ordered ZnSe0.5Te0.5 (P3m1), neutral antisite Te on the Se sublattice, 36-atom cell, from the pure elements by r2SCAN+D4+SOC (remark: doubtful: it includes the strain energy of another functional's geometry) => formation energy 0.41 eV
ordered Nb2CSi0.5Sn0.5 (P-6m2), neutral antisite Nb on the Si sublattice, 32-atom cell, from the pure elements by DFT-HSE06 (remark: doubtful: it includes the strain energy of another functional's geometry) => formation energy 2.95 eV
Ba6PdAu2Ag (R3), neutral Pd self-interstitial, 30-atom cell, from the pure elements by DFT-HSE06 (remark: doubtful: it includes the strain energy of another functional's geometry) => formation energy -1.03 eV
VCuAl (I4mm), neutral H at an interstitial site, 27-atom cell, from the pure elements by DFT-HSE06 (remark: doubtful: it includes the strain energy of another functional's geometry) => formation energy -0.15 eV
In4Al2PAs5 (P3m1), neutral antisite Al on the As sublattice (site 5 of 5), 36-atom cell, from the pure elements by DFT-r2SCAN => formation energy 2.93 eV
Ti3W (Cmcm), neutral Ti vacancy (14-fold site), 32-atom cell, W-rich by DFT-r2SCAN => formation energy 2.03 eV
ordered In0.6Ga0.4Te (C2/m), neutral antisite In on the Te sublattice (site 1 of 3), 30-atom cell, from the pure elements by DFT-PBEsol => formation energy 0.65 eV
La6Bi3SbTe2 (C2/m), neutral Bi vacancy (site 2 of 2), 36-atom cell, from the pure elements by PET-OMAD-S (machine-learned potential) => formation energy 2.09 eV